## MgHgIn<sub>2</sub>F<sub>10</sub> (space group No. 2)
DFT-r2SCAN results
lowest optical phonon at the zone centre (negative if imaginary): -57.45 cm⁻¹
mean electronic relative permittivity: 2.368
long-wavelength refractive index (mean over directions): 1.539

## Rb<sub>2</sub>AuAgSe<sub>2</sub> (space group No. 12)
PET-OMAD-S (machine-learned potential) results
lowest optical phonon at the zone centre (negative if imaginary): 11.34 cm⁻¹

## epsilon-Mn<sub>4</sub>N, external pressure of 6 GPa
MACE-MPA-0 (machine-learned potential) results
lowest optical phonon at the zone centre (negative if imaginary): 132.5 cm⁻¹

## In<sub>3</sub>Ga<sub>3</sub>As<sub>4</sub>Bi<sub>2</sub> (space group No. 156)
PET-MAD-S 1.6 (machine-learned potential) results
lowest optical phonon at the zone centre (negative if imaginary): 23.12 cm⁻¹

## K3Ag2AuF6 (space group C2/m)
DFT-PBEsol results
lowest optical phonon at the zone centre (negative if imaginary): -32.92 cm⁻¹
mean electronic relative permittivity: 2.667
long-wavelength refractive index (mean over directions): 1.633

## ZnAl<sub>2</sub>Se<sub>4</sub> (space group No. 111), -0.75% uniaxial strain parallel to [110]
DFT-PBEsol results
lowest optical phonon at the zone centre (negative if imaginary): 78.31 cm⁻¹
mean electronic relative permittivity: 6.674
long-wavelength refractive index (mean over directions): 2.583

## Sc<sub>2</sub>Au<sub>3</sub>In<sub>2</sub> (space group No. 166)
MACE-MPA-0 (machine-learned potential) results
lowest optical phonon at the zone centre (negative if imaginary): 45.12 cm⁻¹

## AlB<sub>2</sub>N<sub>2</sub>P (space group No. 119)
DFT (LDA) results
lowest optical phonon at the zone centre (negative if imaginary): 283.9 cm⁻¹